Within r²SCAN+rVV10, Ba₂Pd₆GaAs in R3̄m, No. 166 (uniaxial strain ε = -0.5% along [0001]) is found to have a cell volume per atom of 22 Å³/atom.
Within r²SCAN, Ga₅AlN₃As₃ in P3m1, No. 156 (biaxially strained by -2.4% in the (0001) plane) is found to have a cell volume per atom of 16 Å³/atom.